| compound | space group | case | theory | remark | result |
|---|---|---|---|---|---|
| In6AlP5Sb2 | P1 | - | r2SCAN+D3(BJ) | - | calculated widest band gap in the vicinity of the Fermi level 0.543 eV; calculated energy of the lowest unoccupied state relative to the highest occupied state 0.543 eV |
| AuURbSe3(110) | Cmcm | 7.9 Å thick film | LDA | doubtful: it includes the strain energy of another functional's geometry | surface energy 0.62 J/m2 |
| LaFAt2 | R3m | - | DD-r2SCANH | - | calculated widest band gap in the vicinity of the Fermi level 3.756 eV; calculated energy of the lowest unoccupied state relative to the highest occupied state 3.756 eV |
| ZrSc4Mg | P4/mmm | - | PET-MAD-S 1.6 (machine-learned potential) | - | formation energy 0.03 eV atom⁻¹ |
| Nb13Ti3 | Amm2 | hafnium substitutional on niobium (site 2 of 7), 7.69% Hf substitution | LDA | - | density of states N(E) averaged over approximately E_F ± 0.4 eV 1.523 states/eV per atom |
| Rh4PtGa5 | P4/mmm | - | PBEsol | - | frequency of the lowest Γ-point optical mode (negative values denote imaginary frequencies) 33.68 cm^-1 |
| FePSe | P2_1/c | - | HSE06 | - | average electron effective mass 2.48 m_0 |
| CoKCl3(10-10) | P6_3/mmc | 11.8 Å thick film | r2SCAN | doubtful: the reference from which the result counts may be unsound | surface energy 0.05 J/m2 |
| Sn4AgCo2(10-11) | R-3m | 3.6 Å thick film | r2SCAN | - | surface energy 0.89 J/m2 |
| AlRu6Ti5 | Immm | neutral titanium monovacancy (site 1 of 3), 24-atom simulation cell, with respect to the elemental phases | PET-MAD-S 1.6 (machine-learned potential) | - | defect formation energy 4.91 eV |
| FeTaB4(11-20) | P6/mmm | 4.6 Å thick film | r2SCAN | doubtful: the cells may be in different spin or electronic states, so their differences needn't come from the stated change | surface energy 2.47 J/m2 |
| WPtSrO6 | P312 | neutral oxygen monovacancy, supercell size: 27 atoms | HSE06 | - | calculated widest band gap in the vicinity of the Fermi level 3.407 eV; calculated energy of the lowest unoccupied state relative to the highest occupied state 3.407 eV |